PdSe$_2$ in R$\bar{3}$m
functional: r²SCAN+rVV10
mean atoms-in-molecules (AIM) charge on Pd: 0.32 e
mean atoms-in-molecules (AIM) charge on Se: -0.16 e

Hf$_2$TiNi$_2$ in P4/mbm
functional: DFT (r2SCAN)
mean atoms-in-molecules (AIM) charge on Hf: 1.31 e
mean atoms-in-molecules (AIM) charge on Ti: 0.83 e
mean atoms-in-molecules (AIM) charge on Ni: -1.73 e